Crystal	Symmetry	System	Theory	Result
SnBiS	C2/m	-	r²SCAN+rVV10	density of states within about 0.2 eV of the Fermi level 0.214 states/eV per atom
BeZnSi₂As₄	I4̄2m	-	r²SCAN	onset of strong absorption (10 per μm) 2.329 eV; reflectance at 589 nm 32.66 %; refractive index at 589 nm 3.634; extinction coefficient at 589 nm 0.330; refractive index at 193 nm 1.610; extinction coefficient at 193 nm 2.767
Ba4SSe3	Cmmm	-	PET-OMAD-S (machine-learned potential)	bulk modulus 40 GPa
Zr2PtS6	P-31m	-1% biaxial strain in the (0001) plane	HSE06+D3	theoretical band gap 2.02 eV